{"formula": "tetragonal ordered In0.5Al0.5P", "sg": "No. 115", "case": "tantalum interstitial defect", "xc": "DFT-HSE06", "remark": "a lower state may be missing; spin-orbit coupling matters here, and is left out; less sure for a partly filled d or f shell; this method missed its lab check", "(+2/+1) thermodynamic transition level above the valence band edge [eV]": 1.15, "(+2/+1) thermodynamic transition level below the conduction band edge [eV]": 1.12, "(+1/0) thermodynamic transition level above the valence band edge [eV]": 1.74, "(+1/0) thermodynamic transition level below the conduction band edge [eV]": 0.52}
{"formula": "beta-Ga2O3", "sg": "No. 12", "case": "vacancy–carbon complex (V_O–C_O), 4-fold Ga-coordinated O site (mean distance 2.01 Å) and 3-fold Ga-coordinated O site (mean distance 1.87 Å), total magnetic moment 0 μB for q = +2 and 1 μB for q = +1, metastable configuration for q = +1", "xc": "DD-r2SCAN", "remark": "one charge is never the lowest (negative U)", "(+2/+1) thermodynamic transition level above the valence band edge [eV]": 4.20, "(+2/+1) thermodynamic transition level below the conduction band edge [eV]": 1.34}
{"formula": "HfZrO4", "sg": "Pc", "case": "Al on Zr's site next to interstitial H, net spin 1 μB at charge -1 and 0 μB at charge -2, in a metastable form at charge -1", "xc": "DFT-r2SCAN", "remark": "one charge is never the lowest (negative U); this method missed its lab check", "(-1/-2) thermodynamic transition level above the valence band edge [eV]": 1.77, "(-1/-2) thermodynamic transition level below the conduction band edge [eV]": 2.69}
{"formula": "excess Sn atom in non-crystalline Ta2O5", "case": "averaged over cells with only the lowest-energy site of each counted", "xc": "r2SCAN+rVV10 on r2SCAN geometries", "remark": "not checked against measurements; a learned potential made the glass", "(+4/+2) thermodynamic transition level above the valence band edge [eV]": 1.57}
{"formula": "InP", "case": "antimony substituting for indium, ground-state structure at each charge state q", "xc": "DD-r2SCAN", "(+2/+1) thermodynamic transition level above the valence band edge [eV]": 0.83, "pressure derivative of the (+2/+1) level position above the valence-band maximum [meV/GPa]": 16, "∂(E_CBM − ε(+2/+1))/∂P [meV/GPa]": 71}
{"formula": "GaN", "case": "phosphorus–magnesium complex (P_N–Mg_Ga), ground-state structure at each charge state q", "xc": "DD-r2SCAN", "remark": "the pair may not be bound; not checked against measurements", "(0/-1) thermodynamic transition level above the valence band edge [eV]": 1.32, "pressure derivative of the (0/-1) level position above the valence-band maximum [meV/GPa]": 3, "∂(E_CBM − ε(0/-1))/∂P [meV/GPa]": 34}
{"formula": "InAl3P4", "sg": "P-43m", "case": "Na on Al's site, an ordered alloy", "xc": "r2SCAN with HSE06 band edges", "remark": "the host's gap may be too narrow", "(+1/0) thermodynamic transition level above the valence band edge [eV]": 0.26, "(+1/0) thermodynamic transition level below the conduction band edge [eV]": 2.14}
{"formula": "2H-MoTe2", "sg": "No. 194", "case": "iridium substituting for molybdenum", "xc": "G0W0@r2SCAN + r2SCAN+rVV10 relaxation energies", "remark": "spin-orbit coupling matters here, and is left out; less sure for a partly filled d or f shell; not converged with the cell's size; not checked against measurements", "(+1/0) thermodynamic transition level above the valence band edge [eV]": 0.45}
{"formula": "excess Ti atom in non-crystalline SiO2", "case": "averaged over cells with only the lowest-energy site of each counted", "xc": "HSE06 on r2SCAN geometries", "remark": "not checked against measurements; a learned potential made the glass", "(+3/+2) thermodynamic transition level above the valence band edge [eV]": 1.84, "(+2/+1) thermodynamic transition level above the valence band edge [eV]": 3.28, "(+1/0) thermodynamic transition level above the valence band edge [eV]": 4.84}
{"formula": "rutile TiO2", "sg": "P42/mnm", "case": "vanadium (V, which isn't a vacancy) on Ti's site, net spin 0 μB at charge +1 and 1 μB at charge 0", "xc": "DFT-r2SCAN", "remark": "depends on the cell's size; this method missed its lab check", "(+1/0) thermodynamic transition level above the valence band edge [eV]": 1.39, "(+1/0) thermodynamic transition level below the conduction band edge [eV]": 0.83}
{"formula": "beta-Si3N4", "sg": "No. 176", "case": "magnesium–hafnium complex (Mg_Si–Hf_Si), total magnetization (μB): 1 for q = -1, 0 for q = -2", "xc": "HISS", "remark": "this method missed its lab check", "(-1/-2) thermodynamic transition level above the valence band edge [eV]": 2.02, "(-1/-2) thermodynamic transition level below the conduction band edge [eV]": 4.61}
{"formula": "monoclinic ZrO2", "sg": "No. 14", "case": "arsenic substituting for oxygen, O site, CN = 4 (Zr), d_avg = 2.21 Å, M = 0 μB (q = +3), 1 μB (q = +2), metastable at q = +2", "xc": "HISS", "remark": "it has rearranged away from the named sites; one charge is never the lowest (negative U); this method missed its lab check", "(+3/+2) thermodynamic transition level above the valence band edge [eV]": 5.10, "(+3/+2) thermodynamic transition level below the conduction band edge [eV]": 1.03}
{"formula": "wurtzite AlN", "sg": "P63mc", "case": "Li on Al's site, net spin 3 μB at charge +1 and 2 μB at charge 0, in a metastable form at charge 0", "xc": "DFT-r2SCAN", "remark": "the spin is unsure; this method missed its lab check", "(+1/0) thermodynamic transition level above the valence band edge [eV]": 0.06, "(+1/0) thermodynamic transition level below the conduction band edge [eV]": 4.84}
{"formula": "cubic TiSrO3", "sg": "No. 221", "case": "bismuth substituting for strontium", "xc": "DD-RSH-CAM + a hydrogenic model with r2SCAN's band mass", "remark": "spin-orbit coupling matters here, and is left out", "(+1/0) thermodynamic transition level above the valence band edge [eV]": 4.27, "(+1/0) thermodynamic transition level below the conduction band edge [eV]": 0.00}
{"formula": "CH-substituted 1T-ZrS2 single layer, CH on the S sublattice, free-standing", "xc": "r2SCAN+rVV10+SOC", "remark": "such values missed their lab check", "(+2/+1) thermodynamic transition level above the valence band edge [eV]": -0.62, "(+2/+1) thermodynamic transition level below the conduction band edge [eV]": 2.12, "position of the +2/+1 defect transition level relative to E_vac [eV]": -7.38, "(+1/-1) thermodynamic transition level above the valence band edge [eV]": 0.53, "(+1/-1) thermodynamic transition level below the conduction band edge [eV]": 0.97, "position of the +1/-1 defect transition level relative to E_vac [eV]": -6.23}
{"formula": "an extra Y atom in hydrogenated amorphous silicon carbide (SiC:H) with 42% H", "case": "mean over cells' lowest sites", "xc": "r2SCAN+rVV10 on r2SCAN geometries", "remark": "not checked against measurements; the glass is a bond-switching model; a charge between them is left out, as it didn't stay on the guest; inside a band", "(+3/+1) thermodynamic transition level above the valence band edge [eV]": -0.27}